Simulation summary

r2SCAN+rVV10 shifted to the HSE06 gap predicts that PdS₄Sb₂ (P2₁/c, monoclinic) has a refractive index at 589 nm in a direction 5° from the a axis of 3.47, a refractive index (589 nm, nearly ⊥ ab plane) of 3.92 and a refractive index along the b axis at 589 nm of 4.34.
r2SCAN+rVV10 shifted to the HSE06 gap predicts that As₄CdIn₄S (R3m, rhombohedral) has a RI at 589 nm (polarization ⊥ c) of 3.58 and a c-axis refractive index at 589 nm of 3.48.
r2SCAN+rVV10 shifted to the HSE06 gap gives LiTlPuCl6 (P-31c) a RI at 589 nm (polarization ⊥ c) of 2.07 and a c-axis refractive index at 589 nm of 2.12.
r2SCAN shifted to the HSE06 gap predicts that LaO₄Sb (P2₁/c, monoclinic) has a refractive index along the b axis at 589 nm of 1.90, a refractive index at 589 nm in a direction 11° from the a axis of 1.91 and a refractive index at 589 nm at 30° to the c axis of 1.94.
r2SCAN+rVV10 shifted to the HSE06 gap predicts that UC10O2N2H10Cl4 (P-1) has a refractive index at 589 nm in a direction 52° from the a axis of 1.69, a refractive index at 589 nm in a direction 48° from the a axis of 1.94 and a refractive index at 589 nm at 32° to the c axis of 2.03.
r2SCAN+rVV10 shifted to the HSE06 gap predicts that Ca4SnSe5 (C2/m) has a refractive index at 589 nm at 58° to the c axis of 2.71, a refractive index along the b axis at 589 nm of 2.72 and a refractive index at 589 nm in a direction 29° from the a axis of 2.74.
r2SCAN+rVV10 shifted to the HSE06 gap predicts that Cs3Pa2UAs6 (C2/m) has a refractive index along c* at a wavelength of 589 nm of 3.25, a refractive index along the b axis at 589 nm of 4.02 and a RI at 589 nm (along a) of 4.01.
r2SCAN+U shifted to the HSE06 gap predicts that FO₃V₂ (Imma, orthorhombic) has a RI at 589 nm (along a) of 3.23, a refractive index along the b axis at 589 nm of 3.40 and a c-axis refractive index at 589 nm of 3.00.
r2SCAN shifted to the HSE06 gap + SOC gives Na₆P₄Pb₃S₁₆ (R3m, rhombohedral) a RI at 589 nm (polarization ⊥ c) of 2.51 and a c-axis refractive index at 589 nm of 2.41.
r2SCAN+U shifted to the HSE06 gap gives Co2V2O5(SeO3)2 (P21/m) a refractive index at 589 nm at 25° to the c axis of 2.07, a refractive index along the b axis at 589 nm of 2.24 and a refractive index at 589 nm in a direction 36° from the a axis of 2.29.
r2SCAN shifted to the HSE06 gap predicts that Ga₄NaNdS₈ (Fddd, orthorhombic) has a RI at 589 nm (along a) of 2.48, a refractive index along the b axis at 589 nm of 2.33 and a c-axis refractive index at 589 nm of 2.38.
r2SCAN+U shifted to the HSE06 gap gives Ba₄O₁₂V₃Zr (C2, monoclinic) a refractive index at 589 nm in a direction 3° from the a axis of 2.22, a refractive index along the b axis at 589 nm of 2.23 and a refractive index (589 nm, nearly ⊥ ab plane) of 2.41.
r2SCAN+U shifted to the HSE06 gap gives F₆MoRbTl₂ (P2₁/c, monoclinic) a refractive index along the b axis at 589 nm of 1.75, a refractive index at 589 nm at 13° to the c axis of 1.76 and a refractive index at 589 nm in a direction 21° from the a axis of 1.77.
r2SCAN+U shifted to the HSE06 gap predicts that Mn₃O₄Rb₂ (C2/c, monoclinic) has a refractive index along the b axis at 589 nm of 1.96, a refractive index at 589 nm in a direction 32° from the a axis of 1.96 and a refractive index at 589 nm at 43° to the c axis of 1.98.
r2SCAN+rVV10 shifted to the HSE06 gap gives PdC₆N₄H₈Cl₂ (P-1, triclinic) a refractive index at 589 nm in a direction 26° from the a axis of 1.59, a refractive index at 589 nm at 45° to the c axis of 1.94 and a n(589 nm) at 22° from the b axis of 1.99.
r2SCAN shifted to the HSE06 gap gives Sm2Ta2O7Cl2 (C2/m) a refractive index at 589 nm at 40° to the c axis of 2.10, a refractive index at 589 nm in a direction 16° from the a axis of 2.11 and a refractive index along the b axis at 589 nm of 2.13.
r2SCAN+rVV10 shifted to the HSE06 gap predicts that C₁₆H₁₆Cl₂N₄O₆ (P-1, triclinic) has a refractive index at 589 nm in a direction 37° from the a axis of 1.58, a n(589 nm) at 27° from the b axis of 1.84 and a refractive index at 589 nm at 44° to the c axis of 2.02.
r2SCAN shifted to the HSE06 gap gives Sr6ScGa(BO3)6 (R-3) a RI at 589 nm (polarization ⊥ c) of 1.73 and a c-axis refractive index at 589 nm of 1.74.
r2SCAN shifted to the HSE06 gap predicts that As₂BaO₈Zr (P-3, trigonal) has a RI at 589 nm (polarization ⊥ c) of 1.76 and a c-axis refractive index at 589 nm of 1.80.
r2SCAN+rVV10 shifted to the HSE06 gap gives Al₂BaSe₄ (I422, tetragonal) a RI at 589 nm (polarization ⊥ c) of 2.28 and a c-axis refractive index at 589 nm of 2.37.
r2SCAN+rVV10 shifted to the HSE06 gap predicts that C₈H₁₅B₉O₂Ru (P2₁, monoclinic) has a refractive index along the b axis at 589 nm of 1.89, a n(589 nm) nearly ⊥ bc of 1.91 and a refractive index at 589 nm at 5° to the c axis of 2.03.
r2SCAN shifted to the HSE06 gap predicts that Ga2O(PO4) (P-1) has a refractive index at 589 nm at 18° to the c axis of 1.86, a refractive index at 589 nm in a direction 41° from the a axis of 1.88 and a n(589 nm) at 23° from the b axis of 1.89.
r2SCAN+U shifted to the HSE06 gap gives ScIn2CrO6 (R3) a RI at 589 nm (polarization ⊥ c) of 2.11 and a c-axis refractive index at 589 nm of 2.07.
r2SCAN+U+rVV10 shifted to the HSE06 gap gives Br₅CoCs₃ (I4/mcm, tetragonal) a RI at 589 nm (polarization ⊥ c) of 1.74 and a c-axis refractive index at 589 nm of 1.75.